Formula & Space group & System & Theory & Remark & Result \\
\hline
Ta$_4$AlW$_5$ & P4/mmm & (100) in-plane biaxial strain of +1.2% & HSE & - & average DOS within approximately ±0.2 eV of the Fermi level 0.579 states/eV per atom; strain energy per atom 4.884 meV/atom; avg. in-plane stress (+ = tension) 3.721 GPa \\
IrCoRhAl$_4$ & Amm2 & (001) in-plane biaxial strain of +1% & GGA-PBEsol & - & average DOS within approximately ±0.2 eV of the Fermi level 0.446 states/eV per atom; strain energy per atom 3.044 meV/atom; avg. in-plane stress (+ = tension) 3.357 GPa \\
AuCuIn2 & P3m1 & - & WC & - & average DOS within approximately ±0.2 eV of the Fermi level 0.401 states/eV per atom \\
SnGe$_5$Pb$_2$ & Pmm2 & under uniaxial strain of -0.75% in the [001] direction & GGA-PBEsol & - & average DOS within approximately ±0.2 eV of the Fermi level 0.141 states/eV per atom; strain energy per atom 0.299 meV/atom; σ$_{uniaxial}$ (tensile > 0) -0.333 GPa \\
Hf$_2$CrRh & P4/mmm & in the unit cell of Ti$_2$CrRh & mTASK & - & average DOS within approximately ±0.2 eV of the Fermi level 0.649 states/eV per atom; mean Fermi speed 3.933 10⁵ m/s \\
Sr2PtNiO6 & R-3 & -1.5% biaxial strain in the (11-20) plane & GGA-PBEsol & - & average DOS within approximately ±0.2 eV of the Fermi level 0.541 states/eV per atom; strain energy per atom 3.804 meV/atom; avg. in-plane stress (+ = tension) -3.432 GPa \\
Ag$_3$Hg & Pm$\bar{3}$m & - & GGA-PBEsol & - & average DOS within approximately ±0.2 eV of the Fermi level 0.264 states/eV per atom; mean Fermi speed 12.31 10⁵ m/s \\
W$_2$B (ditungsten boride) & I4/mcm & pressurized to 9 GPa & HISS+SOC & - & average DOS within approximately ±0.2 eV of the Fermi level 0.374 states/eV per atom \\
RhCu$_5$ & P4/mmm & - & GGA-PBEsol & - & average DOS within approximately ±0.2 eV of the Fermi level 0.682 states/eV per atom; total energy with respect to the C2/m structure 16.09 meV/atom \\
Nb$_2$PdSe$_4$ & C2/m & in the unit cell of Nb$_2$PdTe$_4$ & GGA-PBEsol & doubtful: a control may not isolate what it is meant to, or may not be quite as described & average DOS within approximately ±0.2 eV of the Fermi level 0.371 states/eV per atom \\
NbRh$_2$ & Fd$\bar{3}$m & in the unit cell of NbCo$_2$ & r²SCAN & - & average DOS within approximately ±0.2 eV of the Fermi level 1.087 states/eV per atom; shear modulus (VRH average) 220.5 GPa; isotropic Young's modulus in the Voigt–Reuss–Hill (VRH) scheme 592.3 GPa; elastic constant C$_{11}$ 849.0 GPa; elastic constant C$_{12}$ 520.0 GPa; elastic constant C$_{44}$ 268.3 GPa \\
Au1 Pd2 Te6 & P-31m & - & r2SCAN-L & - & average DOS within approximately ±0.2 eV of the Fermi level 0.534 states/eV per atom \\
Ta$_2$Pd$_4$Au$_3$ & C2/m & - & WC & - & average DOS within approximately ±0.2 eV of the Fermi level 0.324 states/eV per atom \\
cubic BaNbO$_3$ & - & +2% (110) biaxial strain, out-of-plane dimension fixed & rMS-RPBEl & - & average DOS within approximately ±0.2 eV of the Fermi level 0.272 states/eV per atom; strain energy per atom 12.03 meV/atom; avg. in-plane stress (+ = tension) 7.030 GPa \\
Hg2SnSiAs4 & I-42m & - & WC & - & average DOS within approximately ±0.2 eV of the Fermi level 0.144 states/eV per atom \\
HfTiS$_2$Se$_2$ & P$\bar{3}$m1 & (0001) in-plane biaxial strain of +1% & r2SCAN+rVV10 & - & average DOS within approximately ±0.2 eV of the Fermi level 0.209 states/eV per atom \\